- tetragonal RaPd2Bi2 (space group P4/nmm, tetragonal): r2SCAN meta-GGA root-mean-square Fermi velocity 5.17 10⁵ m/s, ratio of the middle to the lowest plasma frequency 2.6
- trigonal Cs2PtC2 (space group P-3m1, trigonal): r2SCAN meta-GGA density 5.51 g/cm³, energy above competing phases -52 meV/atom, cohesive energy 4.63 eV/atom